MnFe₂Ni₉ (space group P3̄m1)
functional: PET-OMat-S (machine-learned potential)
bulk modulus K: 179 GPa

ordered ReSe₁.₅Te₀.₅ (space group P3m1)
functional: rev-vdW-DF2
formation energy per atom: 0.00 eV atom⁻¹

ScInAlN₃ (space group Imm2), under uniaxial strain of -1% in the [100] direction
functional: PBE
calculated VBM–CBM gap: 1.82 eV

ordered GaTe₀.₅Se₀.₅ (space group R3m), (0001)-plane biaxial strain: +2%, cell clamped out of plane
functional: LDA
E(ε) − E(0): 6.978 meV per atom
direction-averaged in-plane stress σip (positive for tension): 2.048 GPa

TaNb₂VC₂ (space group Cm)
functional: r2SCAN
electronic density of states near the Fermi level (within about 0.2 eV): 0.313 states/eV per atom

ordered Mg₀.₅Zn₀.₅O (space group P6̄m2), uniaxial ε_[0001] = +1.6%, ε⊥ = 0
functional: rigid-ion Morse (force field)
softest optical mode frequency at q = 0 (negative if unstable): 211.9 cm^-1

ordered Zn₀.₂₅Cd₀.₇₅Te (space group P4̄3m), under uniaxial strain of -1.2% in the [110] direction
functional: bond-order (force field)
softest optical mode frequency at q = 0 (negative if unstable): 71.14 cm^-1

Ru2Mo (space group P-3m1)
functional: PET-OMAD-S (machine-learned potential)
formation energy per atom: 0.26 eV atom⁻¹

VCoSi (space group Pnma)
functional: PBE
longest Co bond length in the first coordination shell: 2.286 Å

SnGe9 (space group Imm2), -3% biaxial strain in the (100) plane, other dimensions held
functional: GFN1-xTB (tight binding)
electronic density of states near the Fermi level (within about 0.2 eV): 0.053 states/eV per atom

Pt2PdNiSi4 (space group Pm), -1.5% biaxial strain in the (001) plane
functional: PW91
electronic density of states near the Fermi level (within about 0.2 eV): 0.277 states/eV per atom

CoCu (space group P3m1), +1% biaxial strain in the (0001) plane, other dimensions held
functional: PBE
electronic density of states near the Fermi level (within about 0.2 eV): 0.730 states/eV per atom
DOS spin polarization near EF: -53.56 %
largest atomic spin magnetic moment: 1.703 μ_B
E(ε) − E(0): 2.360 meV per atom
direction-averaged in-plane stress σip (positive for tension): 4.073 GPa